Computed values

1. Ti2SnO6 [C2], +2% biaxial strain in the (001) plane: PBE0 calculated minimum direct energy gap 6.061 eV
2. tetragonal Cu3Al [P4/mmm]: EAM (force field) (remark: without LO-TO splitting) ω_max(Γ) 308 cm⁻¹
3. monoclinic Mo4S5Se3 [Pm]: PBE0@PBE calculated minimum direct energy gap 2.285 eV
4. tetragonal Ba2HfZrO6 [P4/mmm]: DFT-PBE volume per atom 15 Å3/atom
5. orthorhombic Ga3AlP4 [Pmm2], applied [100]–[010] shear of +3.38%: GW (G0W0 from PBE) calculated minimum direct energy gap 2.074 eV
6. tetragonal LaLuAl2O6 [I-42m]: DFT-PBEsol calculated band gap Eg 3.8 eV
7. paraelectric hexagonal YMnO3 [P63/mmc], +2% biaxial strain in the (10-10) plane: DFT-PBE (remark: doubtful: the cells may differ in a second way, such as a distortion that only some of them made, so their differences needn't come from the stated change) average nearest-neighbor distance ⟨dNN⟩ 1.997 Å, longest Mn bond length in the first coordination shell 2.312 Å
8. orthorhombic AlInN2 [Cmmm]: PET-OMat-S (machine-learned potential) volume per atom 11 Å3/atom
9. monoclinic Sc4GaN5 [C2/m]: PET-MAD-S 1.6+D3(BJ) (machine-learned potential) ΔEf -1.9 eV/atom
10. lisitsynite (KBSi2O6), +1.5% strain applied along the [001] axis: DFT-r2SCAN calculated minimum direct energy gap 6.184 eV
11. monoclinic Sn3S4Se2 [Cm]: PBE+D3(BJ) configurational energy relative to the ordered C2/m structure containing 39% unlike pairs 1.209 meV per atom
12. rhombohedral LiYPCl [R3m], (0001) plane strained biaxially by +0.75%: PET-MAD-S 1.6+D3(BJ) (machine-learned potential) volume per atom 22 Å3/atom